Compound; Space group; System; Theory; Remark; Result; expt.
Cu2BeSiTe4; Pc; -; r2SCAN meta-GGA; -; ε∞ (r2SCAN) 9.94; -
GaSI; Pca2₁; (010) surface; r2SCAN+rVV10; -; surface energy γ 0.11 J/m2; -
ordered Ta₀.₅Nb₀.₅Ni₃; P-6m2; -; r2SCAN meta-GGA; -; V/N 12.0 A^3/atom; -
Ca₅Tc₆O₂₄; C2; -; r2SCAN meta-GGA; -; compression modulus 65 GPa; -
Ba₂CaMoO₆; I4/m; -; G0W0 with spin-orbit coupling; -; computed bandgap energy 3.93 eV; -
ScHfOs₂; Fm-3m; -; r2SCAN meta-GGA; -; "shear modulus 104 GPa; elastic modulus (E) 267 GPa"; -
Ag₁₅Hg₂Al₁₅O₃₂; C2/m; -; r2SCAN meta-GGA; -; total magnetic moment per atom 0.00 μB per atom; -
Li₂FeO₄; Fd-3m; -; HSE06 hybrid DFT; -; computed bandgap energy 2.34 eV; -
CaBe3O4; Ama2; -; r2SCAN meta-GGA; -; total magnetic moment per atom 0.00 μB per atom; -
Sc₇As₃S₆; P-31m; -; r2SCAN meta-GGA; -; E_f -1.95 eV atom⁻¹; -
Zr2Cu2GeSi; I4mm; -; r2SCAN meta-GGA; -; compression modulus 146 GPa; -
YAlC; Cmcm; -; r2SCAN meta-GGA; -; compression modulus 107 GPa; -
MgHf₃C₂N₂; R-3m; -; r2SCAN meta-GGA; -; compression modulus 215 GPa; -
CrB₂ (chromium diboride); Pbam; -; r2SCAN meta-GGA; -; E_f -0.15 eV atom⁻¹; CrB2 (hexagonal, P6/mmm): formation enthalpy -30 kcal/mol
La₄₇Ni₁₅ZnC; P1; without spin polarization; r2SCAN meta-GGA; -; E_f -0.15 eV atom⁻¹; -
Pt₁₅TcS₁₆; I-4; -; r2SCAN meta-GGA; -; V/N 17.3 A^3/atom; -
Ag₁₂Ge₆OS₁₂; P1; (100) surface; r2SCAN meta-GGA; -; surface energy γ 0.31 J/m2; -
MgNbIrZn; F-43m; (331) surface; r2SCAN meta-GGA; may be polar; surface energy γ 2.03 J/m2; -
Ta₂Se; P4/nmm; (001) surface; r2SCAN+rVV10; -; work function φ 3.75 eV; -
CeNi₅; P6/mmm; -; r2SCAN meta-GGA; -; "shear modulus 71 GPa; elastic modulus (E) 187 GPa"; -
Zr₃Ru₄Bi; P4/mmm; (113) surface; r2SCAN+rVV10; -; work function φ 3.88 eV; -
Nb₆Ni₁₆Ge₃As₄; R-3m; (20-25) surface, without spin polarization; r2SCAN meta-GGA; -; surface energy γ 1.98 J/m2; -
NaGdMg₂(BF₄)₈; C2/m; -; HSE06 hybrid DFT; -; computed bandgap energy 8.23 eV; -
K₃CaHP₂O₈; C2/m; -; r2SCAN meta-GGA; -; E_f -2.55 eV atom⁻¹; -
V₃Re₂Os₂Al; I4/mmm; (001) surface; r2SCAN meta-GGA; -; surface energy γ 3.21 J/m2; -
Th₄Ir₃; I-43d; (321) surface; r2SCAN meta-GGA; -; surface energy γ 1.24 J/m2; -
Ag23InS8Br8; C2; -; r2SCANh; -; "computed Eg^dir 1.94 eV; computed band-gap energy (incl. SOC) 1.58 eV; crystal density 6.48 g/cc; decomposition energy (negative if stable) 51 meV/atom"; -
Ba4HfN4; P-1; -; the study of doping limits (r2SCAN, against HSE06's band edges); -; "EF − EV at the p-type doping limit 0.62 eV; depth of the n-type pinning level below the bottom of the conduction band 0.09 eV"; -
GaTi₁₄Sn₄RuO₄₀; P-1; -; r2SCAN meta-GGA; -; V/N 10.8 A^3/atom; -
ZrWMn; Imma; (013) surface; r2SCAN meta-GGA; -; surface energy γ 2.50 J/m2; -
CeZr₂N₄; C2/m; -; r2SCAN meta-GGA; -; computed Eg^dir 0.81 eV; -
Zn₄GaAlAs₂Se₄; Pm; -; r2SCAN meta-GGA; -; compression modulus 67 GPa; -